Calculations on a single Zr adatom on the Pd(100) surface with transition-state theory on RPBE with PBEsol's prefactor (remark: the same calculation in r2SCAN+rVV10 missed its lab check on barriers; the program warned about an electronic state; the slab's magnetism may be an artefact) yield a site-to-site jump frequency per path along the easiest direction at 25 °C of 2.1e-08 s⁻¹, a site-to-site jump frequency per path along the easiest direction at 100 °C of 0.00023 s⁻¹, a site-to-site jump frequency per path along the easiest direction at 250 °C of 9.7 s⁻¹ and a site-to-site jump frequency per path along the easiest direction at 400 °C of 3500 s⁻¹.

Calculations on Ru single adatom on anatase TiO2 (101), no adsorbates with transition-state theory on PBEsol (remark: the same calculation in r2SCAN+rVV10 missed its lab check on barriers; it lies within the top layers, so is no ordinary adatom; assumes that the spin changes freely along the path; the prefactor is assumed, and may be tenfold off) yield a site-to-site jump frequency per path along the easiest direction at 25 °C of 2.9e-17 s⁻¹, a site-to-site jump frequency per path along the easiest direction at 100 °C of 2.9e-11 s⁻¹, a site-to-site jump frequency per path along the easiest direction at 250 °C of 0.00021 s⁻¹ and a site-to-site jump frequency per path along the easiest direction at 400 °C of 1.4 s⁻¹.

Calculations on an isolated Ta adatom on strained Cu(110) (in-plane εxx = εyy = −3%) with transition-state theory on r2SCAN+rVV10 (remark: not checked against measurements; the adatom is metastable, as it's lower once it enters or rearranges the surface; the adatom is partly embedded, or the surface buckles under it; the prefactor is assumed, and may be tenfold off) yield a site-to-site jump frequency per path along the easiest direction at 25 °C of 1.8e+06 s⁻¹, a site-to-site jump frequency per path along the easiest direction at 100 °C of 3.5e+07 s⁻¹, a site-to-site jump frequency per path along the easiest direction at 250 °C of 1.1e+09 s⁻¹ and a site-to-site jump frequency per path along the easiest direction at 400 °C of 7.2e+09 s⁻¹.

With transition-state theory on PBEsol, we obtain for a single Sb adatom on the W(211) surface (remark: the same calculation in r2SCAN+rVV10 missed its lab check on barriers) a site-to-site jump frequency per path along the easiest direction at 25 °C of 200000 s⁻¹, a site-to-site jump frequency per path along the easiest direction at 100 °C of 4.8e+06 s⁻¹, a site-to-site jump frequency per path along the easiest direction at 250 °C of 1.8e+08 s⁻¹ and a site-to-site jump frequency per path along the easiest direction at 400 °C of 1.4e+09 s⁻¹.

Calculations on a single O adatom on bare CoSi2(111), ending in a Si-Co-Si trilayer with transition-state theory on RPBE with r2SCAN+rVV10's prefactor (remark: the same calculation in r2SCAN+rVV10 missed its lab check on barriers) yield a site-to-site jump frequency per path along the easiest direction at 25 °C of 69000 s⁻¹, a site-to-site jump frequency per path along the easiest direction at 100 °C of 3e+06 s⁻¹, a site-to-site jump frequency per path along the easiest direction at 250 °C of 2.3e+08 s⁻¹ and a site-to-site jump frequency per path along the easiest direction at 400 °C of 2.5e+09 s⁻¹.

With transition-state theory on HSE06//r2SCAN+rVV10 with r2SCAN+rVV10's prefactor, we obtain for a lone Os adatom on otherwise adsorbate-free α-Al2O3(0001) (remark: the same calculation in r2SCAN+rVV10 missed its lab check on barriers) a site-to-site jump frequency per path along the easiest direction at 25 °C of 1.8e+06 s⁻¹, a site-to-site jump frequency per path along the easiest direction at 100 °C of 3.1e+07 s⁻¹, a site-to-site jump frequency per path along the easiest direction at 250 °C of 8.3e+08 s⁻¹ and a site-to-site jump frequency per path along the easiest direction at 400 °C of 5.1e+09 s⁻¹.

With transition-state theory on rev-vdW-DF2 with r2SCAN+rVV10's prefactor, we obtain for an isolated V atom on a single WS2 layer (remark: the same calculation in r2SCAN+rVV10 missed its lab check on barriers; a closer site of lower spin may have been missed) a site-to-site jump frequency per path along the easiest direction at 25 °C of 54 s⁻¹, a site-to-site jump frequency per path along the easiest direction at 100 °C of 9800 s⁻¹, a site-to-site jump frequency per path along the easiest direction at 250 °C of 3.8e+06 s⁻¹ and a site-to-site jump frequency per path along the easiest direction at 400 °C of 1e+08 s⁻¹.

Calculations on a single Ni adatom on the V(110) surface with transition-state theory on PBEsol (remark: the same calculation in r2SCAN+rVV10 missed its lab check on barriers) yield a site-to-site jump frequency per path along the easiest direction at 25 °C of 5.2e+06 s⁻¹, a site-to-site jump frequency per path along the easiest direction at 100 °C of 6.9e+07 s⁻¹, a site-to-site jump frequency per path along the easiest direction at 250 °C of 1.3e+09 s⁻¹ and a site-to-site jump frequency per path along the easiest direction at 400 °C of 6.9e+09 s⁻¹.

Calculations on an isolated Al adatom on strained Ir(111) (in-plane εxx = εyy = −3%) with transition-state theory on r2SCAN+rVV10 (remark: not checked against measurements) yield a site-to-site jump frequency per path along the easiest direction at 25 °C of 3e+09 s⁻¹, a site-to-site jump frequency per path along the easiest direction at 100 °C of 1.3e+10 s⁻¹, a site-to-site jump frequency per path along the easiest direction at 250 °C of 6.7e+10 s⁻¹ and a site-to-site jump frequency per path along the easiest direction at 400 °C of 1.7e+11 s⁻¹.

Calculations on a single Rh adatom on the Ni(100) surface with transition-state theory on RPBE (remark: the same calculation in r2SCAN+rVV10 missed its lab check on barriers) yield a site-to-site jump frequency per path along the easiest direction at 25 °C of 0.023 s⁻¹, a site-to-site jump frequency per path along the easiest direction at 100 °C of 16 s⁻¹, a site-to-site jump frequency per path along the easiest direction at 250 °C of 27000 s⁻¹ and a site-to-site jump frequency per path along the easiest direction at 400 °C of 1.6e+06 s⁻¹.

Calculations on a single Al adatom on Rh(111) under 1.5% of biaxial compression with transition-state theory on RPBE with PBEsol's prefactor (remark: not checked against measurements) yield a site-to-site jump frequency per path along the easiest direction at 25 °C of 5.7e+09 s⁻¹, a site-to-site jump frequency per path along the easiest direction at 100 °C of 2.1e+10 s⁻¹ and a site-to-site jump frequency per path along the easiest direction at 250 °C of 9.4e+10 s⁻¹.

Calculations on a single Pt adatom on monolayer 1T-PtS2 with transition-state theory on PBEsol with r2SCAN+rVV10's prefactor (remark: the same calculation in r2SCAN+rVV10 missed its lab check on barriers; only a scale, as the barrier is under 3 kT) yield a site-to-site jump frequency per path along the easiest direction at 250 °C of 2.3e+11 s⁻¹ and a site-to-site jump frequency per path along the easiest direction at 400 °C of 3.8e+11 s⁻¹.

With transition-state theory on PBEsol with r2SCAN+rVV10's prefactor, we obtain for an isolated W adatom on strained Pt(111) (in-plane εxx = εyy = −1.5%) (remark: not checked against measurements) a site-to-site jump frequency per path along the easiest direction at 25 °C of 1.4e+08 s⁻¹, a site-to-site jump frequency per path along the easiest direction at 100 °C of 1.1e+09 s⁻¹, a site-to-site jump frequency per path along the easiest direction at 250 °C of 1.2e+10 s⁻¹ and a site-to-site jump frequency per path along the easiest direction at 400 °C of 4.5e+10 s⁻¹.

With transition-state theory on HSE06//r2SCAN+rVV10 with r2SCAN+rVV10's prefactor, we obtain for Mo/1T-HfSe2 monolayer (single adatom) (remark: the same calculation in r2SCAN+rVV10 missed its lab check on barriers; assumes that the spin changes freely along the path) a site-to-site jump frequency per path along the easiest direction at 25 °C of 8.9e-08 s⁻¹, a site-to-site jump frequency per path along the easiest direction at 100 °C of 0.00085 s⁻¹, a site-to-site jump frequency per path along the easiest direction at 250 °C of 30 s⁻¹ and a site-to-site jump frequency per path along the easiest direction at 400 °C of 9800 s⁻¹.

Calculations on a single Mo adatom on Al(111) with Ta in a quarter of its top layer with transition-state theory on r2SCAN+rVV10 (remark: not checked against measurements; the added element's arrangement is assumed) yield a site-to-site jump frequency per path along the easiest direction at 25 °C of 98 s⁻¹, a site-to-site jump frequency per path along the easiest direction at 100 °C of 16000 s⁻¹, a site-to-site jump frequency per path along the easiest direction at 250 °C of 5.3e+06 s⁻¹ and a site-to-site jump frequency per path along the easiest direction at 400 °C of 1.3e+08 s⁻¹.

With transition-state theory on r2SCAN+rVV10, we obtain for a single O adatom on the Ag(110) surface (remark: this method missed its lab check on barriers) a site-to-site jump frequency per path along the easiest direction at 25 °C of 7.2e+09 s⁻¹, a site-to-site jump frequency per path along the easiest direction at 100 °C of 2.3e+10 s⁻¹ and a site-to-site jump frequency per path along the easiest direction at 250 °C of 8.5e+10 s⁻¹.

Calculations on a Sn monomer on the bare TiN(111) surface with Ti termination with transition-state theory on r2SCAN+rVV10 with rev-vdW-DF2's prefactor (remark: this method missed its lab check on barriers; the program warned about an electronic state; the slab's magnetism may be an artefact) yield a site-to-site jump frequency per path along the easiest direction at 25 °C of 1.3e+10 s⁻¹ and a site-to-site jump frequency per path along the easiest direction at 100 °C of 3.4e+10 s⁻¹.

Calculations on an isolated Sn atom on a single MoTe2 layer with transition-state theory on r2SCAN+rVV10 (remark: this method missed its lab check on barriers; a lower route may have been missed; functionals disagree on its spin; the prefactor is assumed, and may be tenfold off) yield a site-to-site jump frequency per path along the easiest direction at 25 °C of 2.6e+10 s⁻¹, a site-to-site jump frequency per path along the easiest direction at 100 °C of 9.7e+10 s⁻¹ and a site-to-site jump frequency per path along the easiest direction at 250 °C of 4.8e+11 s⁻¹.

Calculations on a lone Si ad-atom directly on RuO2(110), with no layer in between with transition-state theory on rev-vdW-DF2 (remark: the same calculation in r2SCAN+rVV10 missed its lab check on barriers) yield a site-to-site jump frequency per path along the easiest direction at 25 °C of 8500 s⁻¹, a site-to-site jump frequency per path along the easiest direction at 100 °C of 450000 s⁻¹, a site-to-site jump frequency per path along the easiest direction at 250 °C of 4.1e+07 s⁻¹ and a site-to-site jump frequency per path along the easiest direction at 400 °C of 5.1e+08 s⁻¹.

Calculations on a single Na adatom on 4H-SiC(0001) with one H bonded to each top Si atom with transition-state theory on r2SCAN+rVV10 (remark: this method missed its lab check on barriers; may depend on the cell and k-mesh; only a scale, as the barrier is under 3 kT) yield a site-to-site jump frequency per path along the easiest direction at 25 °C of 5.3e+11 s⁻¹, a site-to-site jump frequency per path along the easiest direction at 100 °C of 7.1e+11 s⁻¹, a site-to-site jump frequency per path along the easiest direction at 250 °C of 1e+12 s⁻¹ and a site-to-site jump frequency per path along the easiest direction at 400 °C of 1.2e+12 s⁻¹.

With transition-state theory on PBEsol with r2SCAN+rVV10's prefactor, we obtain for an isolated Ga adatom on F-covered Si(111) (F bound 1:1 to the top-layer Si atoms) (remark: the same calculation in r2SCAN+rVV10 missed its lab check on barriers; an idealized termination) a site-to-site jump frequency per path along the easiest direction at 25 °C of 9.8e+09 s⁻¹ and a site-to-site jump frequency per path along the easiest direction at 100 °C of 2.7e+10 s⁻¹.

With transition-state theory on rev-vdW-DF2, we obtain for Na₁ on the siloxane-bridged α-quartz SiO2(0001) surface (remark: the same calculation in r2SCAN+rVV10 missed its lab check on barriers; the search for paths was incomplete; a saddle lies slightly off the traced path; the prefactor is assumed, and may be tenfold off; only a scale, as the barrier is under 3 kT) a site-to-site jump frequency per path along the easiest direction at 400 °C of 1.2e+12 s⁻¹.

With transition-state theory on RPBE with PBEsol's prefactor, we obtain for an isolated Cu adatom on Ta(110) with 25% Mn in the top layer (remark: not checked against measurements; the clean slab's structure differs between functionals; the added element's arrangement is assumed) a site-to-site jump frequency per path along the easiest direction at 25 °C of 9600 s⁻¹, a site-to-site jump frequency per path along the easiest direction at 100 °C of 460000 s⁻¹, a site-to-site jump frequency per path along the easiest direction at 250 °C of 3.8e+07 s⁻¹ and a site-to-site jump frequency per path along the easiest direction at 400 °C of 4.4e+08 s⁻¹.

Calculations on a single In adatom on bare MgO(100) with transition-state theory on PBEsol with r2SCAN+rVV10's prefactor (remark: the same calculation in r2SCAN+rVV10 missed its lab check on barriers; only a scale, as the barrier is under 3 kT) yield a site-to-site jump frequency per path along the easiest direction at 25 °C of 3.8e+11 s⁻¹, a site-to-site jump frequency per path along the easiest direction at 100 °C of 4.4e+11 s⁻¹, a site-to-site jump frequency per path along the easiest direction at 250 °C of 5.2e+11 s⁻¹ and a site-to-site jump frequency per path along the easiest direction at 400 °C of 5.8e+11 s⁻¹.